DFT results

According to r2SCAN, an Au2In2Mg(012) slab (space group Pmmn, orthorhombic) has a surface energy of 0.76 J/m2.
At the RPBE level, a Mn6SmSn6(11-22) slab (space group P6/mmm, hexagonal) shows a surface energy of 0.97 J/m2.
According to r2SCAN, an ErNiSn(210) slab (space group Pnma, orthorhombic) (treated as non-magnetic) has a surface energy of 1.33 J/m2.
According to r2SCAN, an AcAg(321) slab (space group Pm-3m, cubic) has a surface energy of 0.78 J/m2.
According to r²SCAN+rVV10, a dibromodichlorosilane(112) slab (space group C2/c, monoclinic) has a surface energy of 0.10 J/m2.
At the r2SCAN level, a B4Rh8Zn5(120) slab (space group Cmmm, orthorhombic) shows a surface energy of 1.84 J/m2.
At the r2SCAN level, a BRh3Sb(10-11) slab (space group P63/mmc, hexagonal) shows a surface energy of 1.57 J/m2.
At the r2SCAN level, a CrMnZr(101) slab (space group Pm, monoclinic) shows a surface energy of 2.00 J/m2.
According to r2SCAN, a N3Y4(001) slab (space group C2/m, monoclinic) has a surface energy of 1.31 J/m2.
According to r2SCAN, a double perovskite La2MgO6Pt(10-1) slab has a surface energy of 1.63 J/m2.
According to r²SCAN+rVV10, an orthorhombic zinc silicon nitride(010) slab has a surface energy of 2.48 J/m2.
According to r²SCAN+rVV10, a Mg2Te3Zn(13-3) slab (space group Cc, monoclinic) has a surface energy of 0.45 J/m2.
At the r2SCAN level, the (101) surface of MnCoAl5 (space group P4/mmm) shows a surface energy of 1.50 J/m2.
According to r2SCAN, an AsPdSe(100) slab (space group P213, cubic) has a surface energy of 0.48 J/m2.
At the r2SCAN level, a CoFe9Mn3(01-3) slab (space group P1, triclinic) shows a surface energy of 2.52 J/m2.
According to r²SCAN+rVV10, an AgCoSc2Sn2(010) slab (space group Pmc21, orthorhombic) has a surface energy of 1.63 J/m2.
According to r2SCAN, a Cu18P18Sr17Zn(11-1) slab (space group C2, monoclinic) has a surface energy of 1.00 J/m2.
At the r2SCAN level, the (011) surface of Ba4SbCl5 (space group Pmn21) shows a surface energy of 0.27 J/m2.
At the r²SCAN+rVV10 level, a CaBe2Ge2-type Ge2LaPt2(201) slab shows a surface energy of 1.44 J/m2.
At the r2SCAN level, a LiMgSb(311) slab (space group F-43m, cubic) shows a surface energy of 0.25 J/m2.
According to r2SCAN, the (210) surface of HfZrIr (space group Pnma) has a surface energy of 1.97 J/m2.
According to r²SCAN+rVV10, an Ag2GeTe4Tl2(110) slab (space group Ibam, orthorhombic) has a surface energy of 0.33 J/m2.
According to r2SCAN, a Mn2Pd7Sn3(101) slab (space group I4/mmm, tetragonal) has a surface energy of 1.23 J/m2.
At the r2SCAN level, an Ag6Pd(11-20) slab (space group R-3m, rhombohedral) shows a surface energy of 1.00 J/m2.
According to r²SCAN+rVV10, a post-perovskite magnesium metagermanate(001) slab has a surface energy of 1.39 J/m2.
At the r2SCAN level, an Ag2MgPd5(116) slab (space group I4/mmm, tetragonal) shows a surface energy of 1.39 J/m2.
According to r²SCAN+rVV10, the (203) surface of Sc3HgS (space group Pnma) has a surface energy of 1.39 J/m2.
At the r2SCAN level, a BaBi3(001) slab (space group C2/m, monoclinic) shows a surface energy of 0.29 J/m2.
At the r2SCAN level, the (013) surface of BaPd2SnSb (space group P21/m) shows a surface energy of 0.73 J/m2.
At the r2SCAN level, a CNbTa(01-12) slab (space group P3m1, trigonal) shows a surface energy of 2.93 J/m2.
At the r2SCAN level, an AuMg2(102) slab (space group Pnma, orthorhombic) shows a surface energy of 0.93 J/m2.
According to r2SCAN, a CsCl-type RhSc(110) slab has a surface energy of 1.83 J/m2.